DFT results

CaNiIn4 in Cmcm, #63 / r²SCAN + spin-orbit coupling + Boltzmann transport (remark: the same calculation in r2SCAN missed its lab check) / ρ_ph along the a axis at 373 K 12.6 μΩ·cm / electron-phonon resistivity at 373 K along [010] 27.9 μΩ·cm / phonon-limited electrical resistivity along c at 373 K 20.5 μΩ·cm / phonon-limited electrical resistivity at 373 K, averaged over directions 18.3 μΩ·cm